First-principles data

HSE06-D3(BJ)//r2SCAN+rVV10 gives the etch step (*Si)SiI3 + HF(g) → *SiH + SiI3F(g) (HF breaking the last Si-Si back bond) on Si(111) surface with each topmost Si atom bonded to one H atom (1.15 nm² cell) (remark: its k-points omit Γ, so the gap may be too wide) a calculated Eg of the thin slab before reaction, surface states included of 1.85 eV, a vacuum-aligned HOMO level of the starting slab of -5.55 eV, a lowest unoccupied level of the slab relative to the vacuum level before reaction of -3.69 eV, a calculated transition-state bandgap of the thin slab with surface states of 1.79 eV, a calculated post-step slab gap (thin slab, incl. surface states, free of gaseous products) of 1.85 eV and a highest occupied energy level of the slab relative to vacuum after the reaction step and removal of any gaseous product of -5.27 eV.

transition-state theory on PBEsol gives a single indium adatom at the B-type step edge, with its triangular microfacet, on platinum (111) (remark: the same calculation in r2SCAN+rVV10 missed its lab check on barriers) a rate constant k(25 °C) per path for terrace hops of 1.4e+10 s⁻¹ and a rate constant k(100 °C) per path for terrace hops of 3.6e+10 s⁻¹.

r2SCAN+rVV10 gives calcium- and germanium-codoped wurtzite GaN, with 4.17% and 4.17% of cation sites occupied, respectively (stress-free, one quasi-random Ga44Ca2Ge2N48 cell) (remark: not checked against measurements) an electromechanical coupling factor kt² of 1.9 %.

LAK on r2SCAN geometries gives a Zn atom (bonded to 4 O; 3.62 Å from the defect) at an O vacancy holding two H (charge +2; as one H on metal and a hydroxyl; the missing O was bonded to 3 In and 1 Zn; nearest metals Zn at 1.8 Å, In at 2.2 Å, In at 2.3 Å, In at 2.8 Å and In at 3.0 Å) in a-InZnO (In:Zn = 1:1) (remark: such values missed their lab check; a learned potential made the glass) an electric quadrupole interaction constant C_Q(⁶⁷Zn) of 39.1 MHz.

r²SCAN gives a Ga atom (bonded to 4 O; 3.14 Å from the defect) at an O vacancy (charge 0; the missing O was bonded to 3 Ga; nearest metals Ga at 1.5 Å, Ga at 1.6 Å, Ga at 2.2 Å, Ga at 3.1 Å and Zn at 3.5 Å) in a-GaZnO (Ga:Zn = 5:1) (remark: such values missed their lab check; a learned potential made the glass) a C_Q (e²qQ/h) of ⁷¹Ga of 9.7 MHz and a quadrupolar asymmetry parameter ηQ of 0.62.

r2SCAN on HSE06 geometries gives N on O's site next to Zr on La's site in hexagonal La2O3 (P-3m1) (charge +3, spin 1/2, on the O site with 4 La at a mean 2.39 Å, about C1 symmetry, nucleus: N with 1 O at 1.36 Å, 1 Zr at 2.25 Å and 3 La at 2.57 to 3.26 Å, part of the defect and with the most spin) (remark: in a test radical the isotropic part was over 25% off the all-electron value) a ¹⁴N Fermi contact hyperfine constant of 44.1 MHz and a ¹⁴N dipolar HFCC A_dip (A∥ = A_iso + 2A_dip) of 34.1 MHz.

rev-vdW-DF2 predicts that the band of the bend of OH bonded to two Hf (mixed with the motion of the slab's own bonds; the 5th highest in wavenumber of 5 such; one mode per cell) at the reacting site before the step O-H* + RuCp2 → O-Ru(C5H5)* + CpH on hydroxylated (-111)-oriented monoclinic HfO2 surface with 2.3 × 10¹⁴ terminal and 2.3 × 10¹⁴ bridging OH per cm² (1.3 nm² cell) (remark: such values missed their lab check in r2SCAN+rVV10) has a harmonic vibrational frequency of 562 1/cm.

rev-vdW-DF2 gives Ta(cyclo[CCHCHCHCH])(CO)4 adsorbed on N-terminated ε-TaN(10-11) (remark: an adsorbate's ring lies on the surface, and has nearly left its metal; some starts fell apart, so it may be short-lived) a smallest bond length between Ta of the adsorbate and N of the surface of 2.05 Å, a shortest adsorbate-surface Ta-Ta bond length of 3.01 Å, a smallest bond length between C of the adsorbate and Ta of the surface of 2.15 Å, a smallest bond length between O of the adsorbate and Ta of the surface of 2.13 Å, a length of the longest Ta-C bond within the adsorbed species of 2.54 Å and a longest intra-adsorbate C-C bond length of 1.45 Å.

HSE06 predicts that an As dangling bond (backed by one Al, one Ga and one In) near the interface of Al2O3 on As-terminated In0.5Ga0.5As(001) (1.0 Å into the In0.5Ga0.5As from interface 2, the lower As-terminated (001) face of In0.5Ga0.5As against Al2O3, total charge 0, reaction: As-H → bare As + H on a nearby anion) (remark: one path at one site in one model; may include a change elsewhere in the stack; more than one step, with one saddle converged; not checked against measurements) has a forward activation energy of 1.00 eV and an activation energy of the reverse reaction of 0.64 eV.

HISS predicts that a bismuth atom occupying an aluminum lattice site in alpha-Al2O3 (R-3c) (total magnetic moment 0 μB for q = +2 and 1 μB for q = +1) (remark: this method missed its lab check) has a (2+/+) double donor level above the valence band of 3.22 eV and a (2+/+) double donor level below the conduction band of 6.23 eV.

RPBE//rev-vdW-DF2 gives the reaction Cu(acac)2(g) + 4 Al(CH3)3(g) → CuAl2(s) + 2 Al(acac)(CH3)2(g) + 8 CH3(g) (acac: acetylacetonate) (remark: this method missed its lab check, putting depositions too far uphill) a reaction energy from total electronic energies of 8.26 eV, a reaction free energy at 200 °C with each gas at 1 bar of 4.69 eV, a reaction free energy at 300 °C with each gas at 1 bar of 4.08 eV and a reaction free energy at 400 °C with each gas at 1 bar of 3.47 eV.

RPBE on r2SCAN geometries predicts that Ir_i in Ti5Si3 (P63/mcm) (remark: not checked against measurements) has a solution energy of Ir relative to bulk Ir of 0.56 eV.

HSE06 gives an oxygen vacancy near the a-SiO2/β-Ga2O3(010) interface (3.7 Å into the β-Ga2O3 from interface 1, at a site bonded to 3 Ga) (remark: one site in one model; a metastable level; this method missed its lab check; includes rebonding) a vertical level above valence band of β-Ga2O3 (charge +1 to 0) of 4.16 eV, a Franck-Condon shift in the final state of the +1 → 0 charge transition of 1.34 eV, a vertical level above valence band of β-Ga2O3 (charge 0 to +1) of 0.85 eV, a Franck-Condon shift in the final state of the 0 → +1 charge transition of 1.97 eV and a configuration-coordinate difference ΔQ between the +1 and 0 charge states of 9.3 amu^½ Å.

HSE06 gives V_P–Sn_In in zinc blende InP (charge +1, spin 1/2, about Cs symmetry, nucleus: In with 4 P at 2.55 to 2.57 Å, 7.22 Å from the atom with the most spin) (remark: this charge is never the stable one; rough, as it's sensitive to the k-mesh; the isotropic part lacks core polarization) an indium-115 isotropic HFC constant of 49.5 MHz and an axial hyperfine parameter b for indium-115 (with A∥ = a + 2b) of 2.53 MHz.

r2SCAN with HSE06 band edges predicts that Nb on Al's site in Al8SbAs7 (F-43m) (an ordered alloy, on the 16e site with 4 As neighbours at a mean 2.48 Å) has a lower end of the stable charge-state range of 0.00 e.

rev-vdW-DF2 gives (CH3)3CNH2* on CH3-precovered Ru(0001), 5.9 CH3 nm⁻² (1.02 nm² cell) (remark: this method missed its lab check on clean surfaces) an E_ads (negative if bound) of -0.68 eV and a change in adsorption energy relative to the clean surface (positive = weaker binding) of 0.75 eV.

r²SCAN predicts that an O atom (bonded to 4 In; 3.94 Å from the defect) at interstitial H (charge -1; as H on metal; nearest metals In at 1.7 Å, In at 2.0 Å, In at 3.0 Å, In at 3.3 Å and In at 3.4 Å) in a-InGaO (In:Ga = 3:1) (remark: such values missed their lab check; a learned potential made the glass; usually not the lowest form at this charge) has a ¹⁷O C_Q of 2.41 MHz and a quadrupolar asymmetry parameter ηQ of 0.18.

rev-vdW-DF2 gives the band of the rock of CH3 bonded to N (mixed with the antisymmetric N-C stretch of CH3 bonded to N; the 2nd highest in wavenumber of 3 such; 3 modes per cell) at the reacting site after the step SiMe3(NMe2) → SiMe3* + NMe2* on m-ZrO2(-111) surface without adsorbates (1.3 nm² cell) (remark: such values missed their lab check in r2SCAN+rVV10; the product may have lower forms) an intensity-weighted harmonic frequency ΣI_iω_i/ΣI_i of 1093 1/cm.

ωB97M-V/C-PCM//B3LYP-D4 gives the aqueous cleavage of the Ge-Ge bond of Ge(OGeH3)3-GeH3 (a cluster model of germanium under its native oxide) by HF (3 further explicit waters, etchant at 1 mol/L, associative path) (remark: this method missed its lab check; ωB97M-V's barriers for Ge and SiGe are far above those from measured etch rates) an effective activation Gibbs energy at 25 °C (maximum rise above the lowest preceding minimum, reactants included) of 170.5 kJ/mol and a log10(k_Eyring/s⁻¹) per bond at 25 °C with 1 mol/L etchant of -17.1.

PBE0-D3(BJ)/SMD//B3LYP-D4 with 12 explicit outer waters predicts that the aqueous equilibrium [In(CH2N5)(CH3N5)(OH)(H2O)3]⁺ ⇌ [In(CH2N5)2(OH)(H2O)3] + H⁺ (ligand, in any protonation state: 5-aminotetrazolate) (remark: the same calculation in ωB97M-V/SMD missed its lab check; the method's mean absolute error on like measurements is 2.2 log units) has a pK_a at 25 °C of 6.5.

r2SCAN+rVV10 gives Mg_2 on clean C54 TiSi2(001) (remark: the thin slab distorts; the surface is metastable, as it has a lower form; this method missed its lab check; reactions weren't searched for, so a lower one may exist) an energy of a surface-bond-breaking form relative to the ground-state intact form of -0.98 eV.

r2SCAN-D4//ωB97X-D3(BJ) predicts that the reactant complex of the gas-phase protolysis MoCp2Cl2 + HCOOH → Mo(HCOO)CpCl2 + CpH (singlet) (remark: not checked against measurements) has a relative enthalpy at 298 K (vs. separated reactants) of -52.7 kJ/mol.

HSE06 on r2SCAN geometries gives an O atom (bonded to 3 Ga; 3.06 Å from the defect) at an O vacancy (charge +2; the missing O was bonded to 1 Ga and 3 Zn; nearest metals Ga at 2.0 Å, Zn at 2.1 Å, Zn at 2.7 Å, Zn at 2.8 Å and Ga at 3.4 Å) in amorphous In-Ga-Zn oxide (In:Ga:Zn = 1:3:6) (remark: such values missed their lab check; a learned potential made the glass) a ¹⁷O C_Q of 4.26 MHz.

binary-encounter-Bethe (BEB) theory on Hartree-Fock orbitals with an ωB97M-V threshold gives gaseous PtBr2 (name: platinum dibromide) (remark: not checked against measurements) an electron-impact ionization rate constant (Maxwellian EEDF, Te = 2 eV) of 2.7e-16 m³/s.

optB88-vdW//rev-vdW-DF2 predicts that the dissociation of adsorbed HCOOH into adsorbed COOH and H on Cl-precovered Rh(211) (5.6 Cl atoms per nm²) (1.07 nm² cell) (remark: not checked against measurements; the layer rearranges into a higher form than its reference, and a lower one may exist) has an energy of reaction with all species adsorbed separately of 0.00 eV.

HSE06 ΔSCF on r2SCAN geometries gives an O atom (of a hydroxyl; neighbours Ga at 1.83 Å (which has 4 O), Zn at 1.98 Å (4 O); H at 1.002 Å; 1.0 Å from the defect) at an O vacancy holding two H (charge +2; as one H on metal and a hydroxyl; the missing O was bonded to 2 Ga and 1 Zn; nearest metals Ga at 1.9 Å, Ga at 1.9 Å, Ga at 2.9 Å, Zn at 3.0 Å and Zn at 3.3 Å) in a-GaZnO (Ga:Zn = 1:2) (remark: a learned potential made the glass; without the cell's charged background, about 0.2 eV higher per unit of positive charge) a ΔEB(O 1s) with respect to the pristine-film O average of 1.17 eV.

r2SCAN+rVV10 on rev-vdW-DF2 geometries gives an ordered monolayer of the thiol C12H26S (R-SH → RS* + H*, R = dodecyl, H* on a surface anion) on bare (100)-oriented MgO surface (4.55 molecules per nm², 2 per cell) (remark: this kind of calculation missed its lab check; such changes were mostly too negative; protons moved, so the layer isn't quite the equation's product) a work function shift ΔΦ on coating (vacuum-level step, excluding band bending) of 0.56 eV.

rev-vdW-DF2//r2SCAN+rVV10 gives MoO2Cl2 adsorbed on bare tetragonal SrTiO3(001) with TiO2 termination (coverage 0.83 per nm², intact) (remark: not checked against measurements; the real surface's reconstruction is left out; at best metastable, as a reacted form is lower in r2SCAN+rVV10) an adsorption energy E_ads (negative = exothermic) of -2.29 eV.

DD-PBE0 on HSE06 geometries gives Sc_Si in 4H-SiC (4H polytype, charge 0, spin 1/2, on the quasi-cubic site of Si, about Cs symmetry, nucleus: Si with 4 C at 1.86 to 1.89 Å, 4.5 Å from the atom with the most spin, mean of 2 alike) (remark: rough, as it's sensitive to the k-mesh; the isotropic part lacks core polarization) a ²⁹Si isotropic hyperfine coupling constant of 1.89 MHz and an anisotropic part b of the silicon-29 hyperfine interaction (where A∥ = a + 2b) of -2.47 MHz.

HISS predicts that an O vacancy with added N near the interface of amorphous Al2O3 on amorphous InGaZnO4 (6.4 Å into the amorphous InGaZnO4 from interface 1) (remark: one site in one model; the defect moves or rebonds away from this site; a lower structure may be missing; the passivant doesn't stay bonded at the defect; includes a wider rearrangement of the stack; an unsure charge correction; its depth differs with its charge; not checked against measurements) has an Eb(N) at EF = EV of a-InGaZnO4 (vs. free N atom, Eb > 0 means bound) of 8.78 eV.

r2SCAN on r2SCAN+rVV10 geometries gives a surface O atom (bonded to Al, and to Al of the adsorbate; 0.1 Å below the adsorbate-free surface's top heavy atom) beside intact adsorbed AlCl3 on AlN(10-10) surface with every topmost Al capped by one OH and every topmost N by one H (coverage 1.08 per nm²) (remark: the surface is metastable, as it has a lower form; a bond of the surface opens) a Bader charge on O in the ground state of -1.64 e and a Bader atomic charge q(O) in the core-hole final state, hole charge counted of -0.91 e.

HISS predicts that an O vacancy near the interface of amorphous SiO2 on monolayer MoS2 (7.5 Å into the amorphous SiO2 from interface 1, at a site bonded to 2 Si) (remark: one site in one model; one charge is only metastable; the same calculation in HSE06 missed its lab check) has a (+1/0) charge transition level above the VBM of monolayer MoS2 of -1.22 eV.